Calculated properties

r2SCAN+rVV10 predicts that the reaction O-H* + O-Y(C5H5)2* → (O)2Y(C5H5)* + CpH (later ligand exchange; following O-H* + YCp3 → O-Y(C5H5)2* + CpH; the grafted Y is bonded to one O and one OH of the surface) on OH-covered bixbyite Y$_{2}$O$_{3}$(111), bridging OH site density 3.1 per nm² (slab model with a 1.94 nm² lateral cell) (remark: not checked against measurements) has an E$_{rxn}$ to fully separated products of 1.60 eV, an energy of reaction to the separated products, best of the sites examined of 1.48 eV and an E$_{rxn}$, adsorbed final state, no desorption of 1.68 eV.